Calculated properties

Formula & System & Theory & Remark & Result \\
\hline
the reaction Al(CH3)Cl* → AlCl* + CH3* on Mo(110) & - & harmonic transition-state theory on optB88-vdW//rev-vdW-DF2 & the same calculation in rev-vdW-DF2 missed its lab check on barriers; a pose with a barely broken bond is lower & log10 of the forward rate constant in s⁻¹ (200 °C) 9.1; log10 of the forward rate constant in s⁻¹ (300 °C) 9.6; log10 of the forward rate constant in s⁻¹ (400 °C) 9.9 \\
reaction RhCp(CO)2* → RhCp(CO)* + CO* on Rh(111) precovered with 1.9 (Cp) per nm² & 1.57 nm² cell & harmonic transition-state theory on rev-vdW-DF2 & this method missed its lab check on clean surfaces' barriers; may be too fast, as any rise to the separated fragments isn't counted & log10 of the forward rate constant in s⁻¹ (200 °C) 11.9; log10 of the forward rate constant in s⁻¹ (300 °C) 12.1; log10 of the forward rate constant in s⁻¹ (400 °C) 12.2; log10 of the reaction probability per collision from the gas (300 °C, if the layer doesn't block it) 0.0 \\